HSE06 gives monoclinic SeS (C2) a calculated least direct gap of 2.47 eV and a calculated band gap with spin-orbit coupling of 2.18 eV.

HSE06 gives cubic Cr4GaNaS8 (F-43m) a calculated least direct gap of 2.22 eV.

HSE06 gives PrNpO2I2 (P4mm) (remark: 4f levels left out) a calculated least direct gap of 3.10 eV.

HSE06 gives RbSe3S (P-1) a calculated least direct gap of 0.86 eV and a calculated band gap with spin-orbit coupling of 0.48 eV.

HSE06 predicts that monoclinic SnAg2SrSe2S2 (C2) has a calculated least direct gap of 1.40 eV, a calculated band gap with spin-orbit coupling of 0.83 eV and a calculated least direct gap with spin-orbit coupling of 1.40 eV.

HSE06 predicts that orthorhombic CaGeO3 perovskite has a calculated least direct gap of 3.96 eV and a calculated band gap with spin-orbit coupling of 3.89 eV.

r2SCAN+rVV10 gives orthorhombic AlMnRbTe3 (Cmcm) a calculated least direct gap of 0.88 eV and a calculated band gap with spin-orbit coupling of 0.84 eV.

HSE06 predicts that monoclinic Pr3CCl5 (C2/c) (remark: 4f levels left out) has a calculated least direct gap of 3.20 eV.

HSE06 predicts that monoclinic YPrTl2Se4 (P2/m) (remark: 4f levels left out) has a calculated least direct gap of 1.76 eV, a calculated band gap with spin-orbit coupling of 1.57 eV and a calculated least direct gap with spin-orbit coupling of 1.72 eV.

r2SCAN gives monoclinic HfY2Na2S6 (C2/m) a calculated least direct gap of 2.71 eV and a calculated band gap with spin-orbit coupling of 2.36 eV.

HSE06 gives triclinic Ba3P4O13 (P-1) a calculated least direct gap of 7.12 eV and a calculated band gap with spin-orbit coupling of 7.12 eV.

HSE06 gives monoclinic GdSb3O9 (P2_1/m) a calculated least direct gap of 3.35 eV and a calculated band gap with spin-orbit coupling of 3.35 eV.

HSE06 predicts that VS3O9 (Cc) has a calculated least direct gap of 1.58 eV.

HSE06 gives RbLiHfF6 (P-31c) a calculated least direct gap of 9.51 eV, a calculated band gap with spin-orbit coupling of 9.49 eV and a calculated least direct gap with spin-orbit coupling of 9.49 eV.

HSE06 predicts that monoclinic NdKP4O12 (C2/c) (remark: 4f levels left out) has a calculated least direct gap of 7.43 eV.

HSE06 gives RbKNa2Se2 (P4mm) a calculated least direct gap of 3.03 eV, a calculated band gap with spin-orbit coupling of 2.86 eV and a calculated least direct gap with spin-orbit coupling of 2.91 eV.

HSE06 predicts that monoclinic PaPrBa2O6 (P2_1/c) (remark: 4f levels left out) has a calculated least direct gap of 5.51 eV, a calculated band gap with spin-orbit coupling of 4.95 eV and a calculated least direct gap with spin-orbit coupling of 5.09 eV.

HSE06 gives Sr2NiZrO6 (Fm-3m) a calculated least direct gap of 2.25 eV and a calculated band gap with spin-orbit coupling of 2.24 eV.

HSE06 gives triclinic C18H28Br2 (P-1) a calculated least direct gap of 5.04 eV and a calculated band gap with spin-orbit coupling of 5.01 eV.

r2SCAN+rVV10 predicts that monoclinic NpCdK2S4 (P2/m) has a calculated least direct gap of 1.40 eV and a calculated band gap with spin-orbit coupling of 1.20 eV.

HSE06 gives triclinic C14H10ClN3O4 (P-1) a calculated least direct gap of 2.29 eV and a calculated band gap with spin-orbit coupling of 2.29 eV.

HSE06 gives Rb2(AsF6)Br (C2/m) a calculated least direct gap of 4.46 eV and a calculated band gap with spin-orbit coupling of 4.29 eV.

r2SCAN+rVV10 predicts that tetragonal NpCl4 (I4_1/amd) has a calculated least direct gap of 1.11 eV and a calculated band gap with spin-orbit coupling of 1.10 eV.

HSE06 gives tetragonal CsSH (I4/m) a calculated least direct gap of 4.56 eV and a calculated band gap with spin-orbit coupling of 4.56 eV.

HSE06 predicts that rhombohedral ZrDy3Cs3S8 (R-3m) (remark: 4f levels left out) has a calculated least direct gap of 2.64 eV.

HSE06 gives monoclinic MnCd2PbCl8 (P2/m) a calculated least direct gap of 4.05 eV and a calculated band gap with spin-orbit coupling of 4.03 eV.

r2SCAN+U predicts that monoclinic Na2FeCO7S (P2_1/m) has a calculated least direct gap of 3.52 eV.

HSE06 predicts that triclinic LaSeO3F (P-1) has a calculated least direct gap of 5.87 eV and a calculated band gap with spin-orbit coupling of 5.86 eV.

HSE06 predicts that post-perovskite NaZnF3 (Cmcm) has a calculated least direct gap of 6.98 eV and a calculated band gap with spin-orbit coupling of 6.76 eV.

HSE06 gives C32H20Cl4Cu2N2O8 (C2/m) a calculated least direct gap of 3.90 eV.

HSE06 gives monoclinic C12H6CdF2N2O4 (C2/c) a calculated least direct gap of 4.71 eV and a calculated band gap with spin-orbit coupling of 4.65 eV.

HSE06 gives monoclinic PrRbSiTe4 (P2_1/m) (remark: 4f levels left out) a calculated least direct gap of 1.67 eV, a calculated band gap with spin-orbit coupling of 1.42 eV and a calculated least direct gap with spin-orbit coupling of 1.53 eV.